Simulation summary

Task: estimate the RPBE//rev-vdW-DF2 result for the surface step HF_ads → F_ads + H_ads on tetragonal MoSi2(112) (Si-terminated) with 16.9 F per nm² preadsorbed (supercell area of 1.24 nm²) (remark: the surface itself rearranges; the layer has a lower arrangement that the search missed; the barrier may be too high, as the path starts above the reactants' lowest state; the layer rearranges into a higher form than its reference, and a lower one may exist; may include a further rebuilding of the surface).
Answer: forward barrier Ea,fwd, referenced to the adsorbed reactant 1.48 eV

Q: What does RPBE//rev-vdW-DF2 give for F elimination from adsorbed SiFN(CH3)2 to adsorbed SiN(CH3)2 on Si-terminated ZrSi2(021) (lattice axes c < a < b) (remark: the barrier may be too low, as DFT didn't follow the whole path)?
A: The forward barrier Ea,fwd, referenced to the adsorbed reactant is 0.46 eV.

Q: What does RPBE//rev-vdW-DF2 give for the reaction Ni(CH2CHCH2)* → Ni* + CH2CHCH2* on Si-terminated NiSi2(111) precovered with 15.6 Ni per nm² (supercell area of 1.15 nm²) (remark: the saddle has no imaginary mode on a rigid slab; DFT didn't follow the whole path)?
A: The forward barrier Ea,fwd, referenced to the adsorbed reactant is 1.42 eV and the reverse activation energy relative to the separately adsorbed products is 0.68 eV.

Task: estimate the optB88-vdW//rev-vdW-DF2 result for CH3OH(ads) → CH3O(ads) + H(ads) on Mo(110) at a C6H6 precoverage of 1.7 nm⁻² (supercell area of 1.75 nm²) (remark: the same calculation in rev-vdW-DF2 missed its lab check on clean surfaces' barriers).
Answer: forward barrier Ea,fwd, referenced to the adsorbed reactant 0.33 eV and reverse activation energy relative to the separately adsorbed products 1.88 eV

Task: estimate the optB88-vdW//rev-vdW-DF2 result for the reaction CH3CH2I* → CH3CHI* + H* on Ru(0001) precovered with 1.3 hfac per nm² (1.59 nm² cell, hfac: hexafluoroacetylacetonate) (remark: the same calculation in rev-vdW-DF2 missed its lab check on clean surfaces' barriers; only an estimate, as no saddle converged; further bonds break past the saddle).
Answer: forward barrier Ea,fwd, referenced to the adsorbed reactant 0.69 eV and reverse activation energy relative to the separately adsorbed products 0.80 eV

Q: What does optB88-vdW//rev-vdW-DF2 give for the elementary step CH3C(CH2)CH3* → CH3C(CH2)CH2* + H* at the Al/Ru-terminated (110) surface of RuAl (remark: the same calculation in rev-vdW-DF2 missed its lab check)?
A: The forward barrier Ea,fwd, referenced to the adsorbed reactant is 0.39 eV and the saddle-point energy with respect to the gaseous reactant is -0.81 eV.

Q: What does r²SCAN+rVV10//rev-vdW-DF2 give for the surface reaction Si2H6(ad) → SiH3SiH2(ad) + H(ad) on the Si termination of C54-TiSi2(111) in the presence of 5.9 preadsorbed I atoms per nm² (supercell area of 1.36 nm²) (remark: the same calculation in rev-vdW-DF2 missed its lab check on clean surfaces' barriers; the layer has a lower arrangement that the search missed; the surface itself rearranges; the layer rearranges into a higher form than its reference, and a lower one may exist)?
A: The forward barrier Ea,fwd, referenced to the adsorbed reactant is 0.64 eV.

Task: estimate the optB88-vdW//rev-vdW-DF2 result for CH2CH* → CH2* + CH* on Al-terminated NiAl(100) (remark: the same calculation in rev-vdW-DF2 missed its lab check; only an estimate, as no saddle converged).
Answer: forward barrier Ea,fwd, referenced to the adsorbed reactant 1.43 eV

Task: estimate the RPBE//rev-vdW-DF2 result for the CH3C(CH)N* → CH2C(CH)N* + H* step on the (101) face of Al/Cu-terminated θ-CuAl2 (remark: the surface itself rearranges).
Answer: forward barrier Ea,fwd, referenced to the adsorbed reactant 1.38 eV

Q: What does RPBE//rev-vdW-DF2 give for the CCCHCHCO* fragmentation step giving CHCHCC* + CO* on an Rh(100) slab?
A: The forward barrier Ea,fwd, referenced to the adsorbed reactant is 0.33 eV.

Task: estimate the r²SCAN+rVV10//rev-vdW-DF2 result for the reaction IrCp(CO)2* → Ir(CO)2* + (Cp)* on Ir(111) (remark: the same calculation in rev-vdW-DF2 missed its lab check; an adsorbate's ring lies on the surface, and has nearly left its metal).
Answer: forward barrier Ea,fwd, referenced to the adsorbed reactant 0.41 eV

Task: estimate the rev-vdW-DF2 result for the reaction OH* → H* + O* on Si-terminated Mo3Si(110) precovered with 17.7 O per nm² (1.35 nm² cell) (remark: this method missed its lab check on clean surfaces' barriers; the surface itself rearranges; the layer rearranges into a lower form than its reference; the layer has a lower arrangement that the search missed; the barrier may be too high, as the path starts above the reactants' lowest state; counts from the reactant's rearranged layer; the top may be too high, as its layer is in a higher form than the reactant's; may include a further rebuilding of the surface).
Answer: forward barrier Ea,fwd, referenced to the adsorbed reactant 2.81 eV